DFT results

transition-state theory on optB88-vdW//r2SCAN+rVV10 gives MoCl5 adsorbed on a full inhibitor layer of butylsilane (bound by SiH3(nBu) → SiC4H11* + ½ H2; 5.6 per nm²), less one molecule per cell, on bare TiN(100) (1.78 nm² cell, gas at 10 Pa) (remark: not checked against measurements; the adsorbed precursor is ionized, so this holds only at about one per cell; with estimated vibrations) a common logarithm of the fraction of sites occupied by the intact molecule at equilibrium at 400 °C, disregarding reactions of -5.0.